{"formula": "CdHg4Zn3S8 (cadmium mercury zinc sulfide)", "sg": "P3m1, trigonal", "case": "point defect V(Hg)^× (site 2 of 4), periodic cell with 48 atoms", "xc": "DFT-PBEsol", "remark": "doubtful: the moment doesn't fit the electron count, so bands are partly filled on this k-mesh", "M_tot per cell [μ_B]": 0.653, "maximum site-projected spin moment [μ_B]": 0.091}